amorphous silicon oxycarbide with 9% C and no H (modelled as Si42C10O64), one CO molecule, at one cell's bottleneck, in a ring of 7 Si and 7 O atoms, centred 2.31 Å from the nearest atom of the undisturbed glass, closest contact C to O 2.52 Å, at the transition state / r2SCAN+rVV10 (remark: the glass is a bond-switching model; for the intact gas, which may also react with the glass) / ω_harm of the guest (highest mode, fixed host): 2160 cm^-1 / 2nd highest harmonic frequency of the guest (host atoms fixed): 280 cm^-1 / 3rd highest guest harmonic frequency in the frozen-host approximation: 270 cm^-1 / harmonic wavenumber ν̃ of the 4th highest guest mode in a rigid glass matrix: 230 cm^-1 / harmonic wavenumber ν̃ of the 5th highest guest mode in a rigid glass matrix: 180 cm^-1
Ti3SiC2 [P63/mmc] / RPBE on r2SCAN geometries / formation energy (against diamond): -0.86 eV/atom
the reactant complex of the gas-phase ligand exchange WCl5 + SiH3N(CH3)2 → W(N(CH3)2)Cl4 + SiH3Cl, doublet / ωB97M-V//ωB97X-D3(BJ) (remark: not checked against measurements; strong spin-orbit coupling is left out) / enthalpy relative to the separated reactants at 298 K: -86.9 kJ mol⁻¹
alpha-quartz SiO2, C–Ga complex (CO–GaSi), charge -1, spin 1, about C1 symmetry / r2SCAN on HSE06 geometries / total spin population on the C atoms: 1.71 electrons / total spin population on the Ga atoms: 0.02 electrons / total spin population on the O atoms: 0.21 electrons / total spin population on the Si atoms: 0.07 electrons
NaCl-type Al0.67Sc0.33N with B substituting 4.17% of the cations, stress-free, one quasi-random Al30Sc16B2N48 cell / HSE06 on r2SCAN+rVV10 geometries (remark: the same calculation in r2SCAN+rVV10 missed its lab check) / energy relative to the wurtzite phase: 119.6 meV per formula unit
gas-phase dissociative electron attachment e⁻ + GeH2(NMe2) → GeH(NMe2)⁻ + H / CCSD(T)//ωB97X-D3(BJ) (remark: not checked against measurements) / thermodynamic threshold energy at 0 K: 1.41 eV
host O atom near the interface of a-HfO2 on a-InGaZn4O7, 1.8 Å into the amorphous InGaZn4O7 from interface 1, total charge +1, reaction: O-H → H on another O, sought towards the channel's middle / r2SCAN (remark: one path at one site in one model; not checked against measurements) / forward activation energy: 0.31 eV / barrier height for the reverse reaction: 0.09 eV / ΔE = E_final − E_initial: 0.23 eV
Sn adatom on free-standing O-doped 1H-TaS2 monolayer (one upper-face S replaced by O), where it lands from above, in a periodic sheet of 48 atoms / rev-vdW-DF2 / φ on the metal-atom side: 5.40 eV
one Mo atom on free-standing pristine monolayer 1T-PtS2 / rev-vdW-DF2 on r2SCAN+rVV10 geometries (remark: not checked against measurements) / ΔE‡ for passage through the sheet from the most stable site: 2.10 eV
monoclinic HfO2 [P21/c], In–S complex (InHf–SO), charge +3, at a 4-fold site of O, C1 symmetry, local vibrational mode: the highest of 2, mainly a stretch of O-S / r2SCAN (remark: may lie within the host's longitudinal optical band) / fraction of the mode's kinetic energy on one O atom 1.59 Å from the defect S atom: 0.56 / fractional contribution of the defect's sulfur atom to the kinetic energy of the mode: 0.27 / fraction of the mode's kinetic energy on one O atom 1.62 Å from the defect S atom: 0.08
4H-SiC(000-1) with all other sites capped by H, reaction C2H4(g) → C2H4* (addition to dangling bonds; one C atom bonds to the bare site) at a bare C atom, a neighbouring C bears H, 0.98 nm² cell / transition-state theory on HSE06-D3(BJ)//r2SCAN+rVV10 (remark: r2SCAN+rVV10 missed its lab check on barriers) / log10 of the number of barrier crossings per second per free site from the gas at 1 Torr, 1100 °C: 3.1 / log10 of the number of barrier crossings per second per free site from the gas at 1 Torr, 1350 °C: 3.2 / log10 of the number of barrier crossings per second per free site from the gas at 1 Torr, 1600 °C: 3.2
CuCl2 in its bulk form [C2/m], etch reaction CuCl2(s) + 2 HI(g) → CuI2(g) + 2 HCl(g) / rev-vdW-DF2//r2SCAN+rVV10 (remark: only r2SCAN+rVV10 has a lab check's verdict; its electronic state is in doubt) / overall reaction energy, normalised to the number of atoms removed: 0.71 eV
gas-phase ion-pair formation e⁻ + Mg(NH2)(OiPr) → Mg(NH2)⁻ + OiPr⁺ (rearranged) + e⁻ / B2GP-PLYP-D3(BJ)//ωB97X-D3(BJ) (remark: not checked against measurements) / thermodynamic threshold energy at 0 K: 8.82 eV
amorphous ternary oxide containing gallium and zinc in a mole ratio of 2 to 1, Ga atom (neighbours O at 1.81, 1.85, 1.88 and 1.88 Å; nearest metal Ga at 3.01 Å; 4.17 Å from the defect) at an O vacancy (charge +1; the missing O was bonded to 2 Ga and 1 Zn; nearest metals Ga at 1.5 Å, Zn at 2.3 Å, Ga at 2.4 Å, Ga at 3.0 Å and Ga at 3.1 Å) / LAK on r2SCAN geometries (remark: not checked against measurements; a learned potential made the glass; the isotropic part lacks core polarization; this form is never the stable one in HSE06) / isotropic component of the ⁶⁹Ga hyperfine coupling tensor: 45.9 MHz / smallest-magnitude principal value of the ⁶⁹Ga hyperfine tensor: 42.6 MHz / ⁶⁹Ga hyperfine coupling Ayy (intermediate-magnitude principal value): 43.2 MHz / ⁶⁹Ga hyperfine coupling Azz (largest-magnitude principal value): 51.7 MHz
gas-phase dissociative electron attachment e⁻ + SnH(vinyl) → Sn(vinyl) + H⁻ / B2GP-PLYP-D3(BJ)//ωB97X-D3(BJ) (remark: not checked against measurements) / thermodynamic threshold energy at 0 K: 2.02 eV
a-Al2O3, reaction Al-O + H2O → Al-OH + H-O of one molecule with one Al-O bond, at the bond with the lowest transition state found / rev-vdW-DF2 on r2SCAN+rVV10 geometries (remark: barely checked against measurements; a learned potential made the glass; probably about 0.2 eV too low, to judge by coupled cluster on molecules; the search is unsure in glasses with a metal) / activation energy relative to the molecule's lowest-energy state next to the bond: 0.13 eV
bare Mo(110), O atom (bonded to 2 H, and to Mo of the surface) of intact adsorbed H2O, coverage 0.89 per nm² / r2SCAN ΔSCF on r2SCAN+rVV10 geometries (remark: not checked against measurements; at best metastable, as a reacted form is lower) / O 1s binding energy shift relative to O bonded to 2 H in gas-phase H2O, with the work function of the adsorbate-free surface added: -1.62 eV / initial-state component of the O 1s XPS chemical shift with respect to O coordinated by 2 H in gaseous H2O, after addition of the adsorbate-free substrate's work function: 2.49 eV / screening contribution to the O 1s binding energy shift with respect to O bound to 2 H in gaseous H2O, with the work function of the adsorbate-free surface added: -4.11 eV
(001)-oriented polar orthorhombic Hf0.5Zr0.5O2 (space group Pca2_1) between short-circuited (110)-oriented tungsten electrodes, 8 cation planes thick, ordered alloy, bcc W strained to fit the film, single domain, polarization counted from cubic fluorite, with Si in place of all the outermost cations at its top interface, polarized toward the top interface / TASK on r2SCAN+rVV10 geometries (remark: not checked against measurements) / out-of-plane electric field in the film (negative when opposite to the polarization): -1.9 MV/cm
an isolated pair of neutral Ca and La atoms, lowest electronic state found / scalar-relativistic r2SCAN / ε_HOMO(R = 2 Å): -2.43 eV / ε_HOMO(R = 2.2 Å): -2.65 eV / ε_HOMO(R = 2.4 Å): -2.86 eV / ε_HOMO(R = 2.6 Å): -2.86 eV / ε_HOMO(R = 2.8 Å): -2.80 eV
single Sb atom on suspended single-layer 1H-WS2 with one V_S in the top face / rev-vdW-DF2 on r2SCAN+rVV10 geometries (remark: not checked against measurements) / permeation barrier through the sheet from the upper side, relative to the adsorption site where the atom lands: 7.91 eV / Eb(bottom→top) through the sheet, referenced to the landing site: 5.08 eV
V_W on the bcc W(111) surface, ideal cut / r2SCAN (remark: this method missed its lab check on pure metals' adatoms; this ideal face wouldn't be stable in equilibrium) / Em: 2.13 eV / activation energy of diffusion, formation plus migration: 2.89 eV
surface reaction AlH(CH3)2F* + TaF4* ⟶ Ta(CH3)F4* + AlH(CH3)F* on the Al-terminated Al3Ta(110) slab / r2SCAN+rVV10//rev-vdW-DF2 (remark: the same calculation in rev-vdW-DF2 missed its lab check) / E_act vs. separately adsorbed reactants: 1.25 eV
ZrNiH [Cmcm], r2SCAN structure, axes a < c < b / r2SCAN+SOC + Boltzmann transport with a constant mean free path (remark: the same calculation in r2SCAN missed its lab check; so anisotropic that a polycrystal's value can lie far from the mean) / normal Hall coefficient at 295 K (low field along a, negative for n-type conduction): -0.665 ×10⁻¹⁰ m³/C / ordinary RH (B ∥ b, B → 0, 295 K): 0.188 ×10⁻¹⁰ m³/C / weak-field ordinary Hall constant at 295 K for a c-axis field (positive if hole-like): 1.97 ×10⁻¹⁰ m³/C / ordinary RH at 295 K (low-field limit, directional average, negative if electron-like): 0.497 ×10⁻¹⁰ m³/C
O at an interstitial site in a-InGaZnO4, at a site where it rests at charge 0 as a peroxide ion, with O bonded to Ga at 1.86 Å, and O bonded to Zn at 2.01 Å, In at 2.15 Å / HISS (remark: a learned potential made the glass; not checked against measurements, and a related check on crystals missed; a single hole may be bound too weakly; one site in one model) / Ec − ε(−/0): 0.82 eV / Ec − ε(2−/−): 1.78 eV / ε(−/0) − Ev: 2.63 eV / ε(2−/−) − Ev: 1.67 eV
process e⁻ + MoF4(OH) → MoF4 + OH⁻ (dissociative attachment, gas phase) / B2GP-PLYP-D3(BJ)//ωB97X-D3(BJ) (remark: not checked against measurements) / thermodynamic threshold energy at 0 K: 1.66 eV
*HCOO → *CO2 + *H over Ru(0001) / optB88-vdW//rev-vdW-DF2 (remark: the same calculation in rev-vdW-DF2 missed its lab check) / activation energy from the adsorbed reactant: 0.85 eV
NbP [I41md], isolated [110] wire in vacuum, 0.93 nm in diameter,, 20 atoms per repeat, as Nb10P10 / r2SCAN / bond deficit of the ideal cut normalised to the bulk bond count (r_cut = 3.06 Å): 23 % / fraction of atoms with CN < CN_bulk in the ideal bulk-truncated structure: 70 %
the gas-phase reaction SiMe3(CF3) → SiMe2(CF3) + Me / ωB97M-V//PBE0-D3(BJ) / bond dissociation energy at 298 K (as an enthalpy): 401.5 kJ mol⁻¹ / Gibbs energy change on reaction at 298 K and 1 bar: 350 kJ mol⁻¹ / Gibbs energy change on reaction at 500 K and 1 bar: 314 kJ mol⁻¹ / Gibbs energy change on reaction at 700 K and 1 bar: 279 kJ mol⁻¹
Ni3Sn-type ZrNi3, r2SCAN structure / r2SCAN+SOC + Boltzmann transport with a constant mean free path (remark: the same calculation in r2SCAN missed its lab check; so anisotropic that a polycrystal's value can lie far from the mean) / single-band carrier concentration at 295 K from the absolute value of the mean RH: 4.15 ×10²² cm⁻³ / Hall-effect mobility at 295 K per nm of carrier mean free path: 0.473 cm² V⁻¹ s⁻¹
TiB2 [P6/mmm], Ni dopant on a B site (NiB) / r2SCAN / q_Bader(Ni): -0.99 e / magnetic moment on the Ni atom: 0.0 Bohr magnetons / relaxation volume: 8.7 Å³ / shortest Ni-B interatomic distance: 1.87 Å / shortest Ni-Ti interatomic distance: 2.42 Å
rutile TiO2 [P42/mnm], Cu dopant on a Ti site (CuTi), charge +2, spin 5/2, about C1 symmetry, nucleus: Cu with 6 O at 1.95 to 1.97 Å, part of the defect and with the most spin / HSE06 (remark: transition-metal guests' couplings missed their lab check; a lower, rearranged state exists; much of the isotropic part may be the PAW potential's error; the orbital term is left out, and may be large) / ⁶³Cu principal hyperfine coupling constant (smallest in magnitude): -138 MHz / intermediate-magnitude principal value of the ⁶³Cu hyperfine tensor: -139 MHz / principal value of A(⁶³Cu) with the largest magnitude: -152 MHz / core-shell contribution to the ⁶³Cu isotropic HFCC: -67.0 MHz
amorphous In-Ga-Zn oxide (In:Ga:Zn = 1:3:6), 19 non-hydroxyl O atoms (those within 4 Å of the defect) at an O vacancy holding two H (charge +2; as one H on metal and a hydroxyl; the missing O was bonded to 1 In, 1 Ga and 2 Zn; nearest metals Ga at 1.9 Å, Zn at 2.0 Å, Zn at 2.2 Å, In at 3.1 Å and Ga at 3.5 Å) / r2SCAN (remark: not checked against measurements; a learned potential made the glass; without the cell's charged background, about 0.2 eV higher per unit of positive charge) / average initial-state O 1s BE shift vs. the same atoms in the defect-free cell: 0.16 eV